| formula | space group | system | theory | remark | E_vac − EF [eV] | experiment |
|---|---|---|---|---|---|---|
| (100)-oriented orthorhombic platinum silicide surface | Pnma, #62 | 11.2 Å thin film | DFT (PBEsol) | - | 5.05 | PtSi (Pnma): work function 5.4 eV (approximate mid-value of reported values) |
| LaScSb | I4/mmm | (100) surface, 4.5 Å film | DFT (PBE) | - | 2.35 | - |
| (110)-oriented face-centered cubic lithium metal surface | - | 7.6 Å thin film | r2SCAN meta-GGA | - | 2.95 | Li (phase not stated): work function 2.9 eV (polycrystal, not well substantiated, field emission) |
| VNbS4 | Cmmm | (010) surface, 12.4 Å film | DFT (PBE) | - | 5.29 | - |
| PtZrSe2Te2 | - | bismuth atom occupying a tellurium lattice site (Bi(Te)) (next to 2 Pt and 1 Zr) in a sheet, 12.5% Bi substitution | DFT (PBE) | doubtful | 4.96 | - |
| AlIr | - | slab cut parallel to the (110) plane, ≈11 Å thick, Al → Pt substitution at the outermost Al sites | DFT (PBEsol) | - | 5.73 | - |
| (100)-oriented WGeSi surface | I4mm, #107 | 4.9 Å thin film | DFT (PBE) | - | 4.78 | - |
| NiFe | - | (101) film, about 8 Å thick, with Pt for the outermost Fe | DFT (PBE) | - | 5.24 | - |